Computed values

At the DFT (r2SCAN) level, Hf2AlB6 in P6/mmm shows an ε″ (interband, 0.5 eV) of 7.7, an ε″ (interband, 0.75 eV) of 10, an ε″ (interband, 1 eV) of 16, an ε″ (interband, 1.25 eV) of 16, an ε″ (interband, 1.5 eV) of 18 and an ε″ (interband, 2 eV) of 18. At the DFT (r2SCAN) level, Ca2Ag3ZnSn4 in P-4m2 shows an ε″ (interband, 0.5 eV) of 48, an ε″ (interband, 0.75 eV) of 33, an ε″ (interband, 1 eV) of 20, an ε″ (interband, 1.25 eV) of 18, an ε″ (interband, 1.5 eV) of 20 and an ε″ (interband, 2 eV) of 17. According to DFT (r2SCAN), Ca2CuAu2 in Immm has an ε″ (interband, 0.5 eV) of 70, an ε″ (interband, 0.75 eV) of 44, an ε″ (interband, 1 eV) of 28, an ε″ (interband, 1.25 eV) of 21, an ε″ (interband, 1.5 eV) of 15 and an ε″ (interband, 2 eV) of 5.7. According to DFT (r2SCAN), dipalladium silicide in P4/nmm has an ε″ (interband, 0.5 eV) of 34, an ε″ (interband, 0.75 eV) of 37, an ε″ (interband, 1 eV) of 29, an ε″ (interband, 1.25 eV) of 29, an ε″ (interband, 1.5 eV) of 31 and an ε″ (interband, 2 eV) of 25.